With RPBE, we obtain for carbon interfacial diffusion at the coincidence-lattice interface of Ru(0001) against Ti-terminated TiN(111) (16:13 supercell match, relative rotation 13.9°, with the strain (0.3% and 0.3%) applied to TiN) (remark: the same calculation in r2SCAN missed its lab check; an idealized interface) a segregation energy relative to the most stable site in bulk Ru (negative = favourable) of -1.81 eV.

Calculations on diffusion of Hf along the (11-22)[1-100] symmetric tilt GB in hcp Ru with RPBE (remark: the same calculation in r2SCAN missed its lab check) yield a segregation energy relative to the most stable site in bulk Ru (negative = favourable) of -0.52 eV.

Calculations on O diffusion along the coincidence interface of Ru(0001) with O-terminated α-quartz SiO2(0001) (13:4 supercell match, relative rotation 13.9°, with the strain (-0.9% and -0.9%) applied to SiO2) with RPBE (remark: the same calculation in r2SCAN missed its lab check; an idealized interface; some host atoms leave their sites in the lowest form) yield a segregation energy relative to the most stable site in bulk Ru (negative = favourable) of -3.30 eV.